First-principles data

Compound & Space group & System & Method & Remark & Effective mass of electrons [m₀] & lab value \\
\hline
RbLiGeF6 & P312, No. 149 & - & rSCAN & - & 0.67 & - \\
Cu2CaGeSe4 & I-42m, No. 121 & - & SOGGA & - & 0.13 & - \\
defect chalcopyrite cadmium aluminum selenide & - & +1.6% isotropic strain within the (001) plane & DFT-LDA & - & 0.18 & - \\
BaSc2Al2O7 & P63/m, No. 176 & pressure: 4.5 GPa & r2SCAN+rVV10 & doubtful & 0.55 & - \\
Li2KAsI6 & R-3, No. 148 & - & GGA-PBEsol & doubtful & 1.95 & - \\
WSBr4 (tungsten sulfide tetrabromide) & P-1, No. 2 & pressure: 1 GPa & r2SCAN+D3(BJ) & doubtful & 3.23 & - \\
ZrSn2SSe5 & P3m1, No. 156 & - & BEEF-vdW & - & 0.46 & - \\
SrCaTi4O10 & P1 & -3% biaxial strain in the (100) plane & r²SCAN & - & 1.22 & - \\
Pb4Cd2O4BrCl3 & P1, No. 1 & +0.75% isotropic strain within the (010) plane & DFT-LDA & - & 0.45 & - \\
rock-salt barium monoxide & Fm-3m, No. 225 & strained +3% in shear between [001] and [110] & sX-LDA & doubtful & 0.48 & unstrained BaO (phase not stated): electron mass 0.59 m_e (600 K, Hall mobility) \\
NaSnCl3 & Cm & - & GGA-PBEsol & - & 0.76 & - \\
La3NbO7 & Pnma, No. 62 & -1.2% isotropic strain within the (100) plane & r²SCAN & doubtful & 1.63 & - \\
PF3 (trifluorophosphine) & Ama2, No. 40 & +1.5% isotropic strain within the (100) plane & rev-vdW-DF2 & - & 2.13 & - \\
YTeF & P63/mmc, No. 194 & - & r²SCAN & - & 0.45 & - \\
Mg3Cd3S4Se2 & P3m1 & +1.5% biaxial strain in the (0001) plane & PBEsol+D3 & - & 0.17 & - \\
SrZnC2O6 & R-3, No. 148 & - & HSE & - & 0.88 & - \\
RbIrS2 & P-3m1, No. 164 & - & r2SCAN+D3(BJ) & - & 0.45 & - \\
rhombohedral sulphur & R-3, No. 148 & +0.75% isotropic strain within the (0001) plane & MGGAC & doubtful & 1.50 & - \\
Ge6SnSi3C6 & Pm, No. 6 & +1% isotropic strain within the (001) plane & TASK & - & 0.26 & - \\
C6H16O4P2 & P-1, No. 2 & pressure: 8 GPa & rVV10 & - & 1.02 & - \\
LaScO3 & R-3c & - & GGA-PBEsol & - & 1.10 & - \\
SnZnSeTe & Cc, No. 9 & - & GGA-PBEsol & doubtful: the gap is so narrow that the bands may be inverted & 0.26 & - \\
Cs2Hg2Te3 & C2/m & - & EV93 & - & 0.47 & - \\
Li10Zn4O9 & P42/nmc, No. 137 & +0.5% isotropic strain within the (001) plane & SG4 & - & 0.49 & - \\
pyrochlore scandium pyrosilicate & Fd-3m, No. 227 & - & r²SCAN & - & 1.81 & - \\
cubic perovskite silver tantalate & - & fixed KTaO3 cell & HSE & doubtful & 0.42 & - \\
cubic double perovskite barium yttrium niobate & - & under uniaxial strain of +1% in the [111] direction, other dimensions fixed & GLLB-SC & doubtful & 0.85 & - \\
O2BrF & Cc & - & PBEsol+D3 & doubtful & 1.36 & - \\
BiAsS3 & R3m & - & MGGAC & - & 0.38 & - \\
Rb2K2AgAuSb2 & Pm, No. 6 & - & r²SCAN & - & 0.41 & - \\
GeI3F & Pnma, No. 62 & pressure: 4.5 GPa & HSE06+D3(BJ) & - & 0.59 & - \\
C28H12F4N4O2S2 & P-1, No. 2 & pressure: 3 GPa & rVV10 & doubtful: the gap is so narrow that the bands may be inverted & 1.33 & - \\